crystal, case, method, remark, result
fcc Ir(100) with one adsorbed C atom per cell, 118 Å² surface cell, PBEsol with spin–orbit coupling + Boltzmann transport, the same calculation in r2SCAN missed its lab check, "surface diffuseness 1 − p (0 = fully specular) 0.438; surface-scattering contribution to the resistivity–thickness product per surface, thick-film limit 3.37 μΩ cm nm; non-specular (diffuse) scattering cross section per defect 20.0 Å²; increase in ρt over the clean surface, normalized to 1 defect per nm² 1.53 μΩ cm nm"
S-adsorbed hcp Ru(11-20) surface with one S adatom per surface cell, lateral cell area of 80 Å², r²SCAN + Boltzmann transport, this method missed its lab check, "surface diffuseness 1 − p (0 = fully specular) 0.740; direction-averaged (ρ − ρ_bulk)·d per surface of a thick film 5.69 μΩ cm nm; thickness-normalised excess resistivity Δρ·d for one surface of a thick film, current in the [0001] direction 2.97 μΩ cm nm; thickness-normalised excess resistivity Δρ·d for one surface of a thick film, current in the [1-100] direction 8.42 μΩ cm nm; non-specular (diffuse) scattering cross section per defect 8.9 Å²; increase in ρt over the clean surface, normalized to 1 defect per nm² 0.68 μΩ cm nm"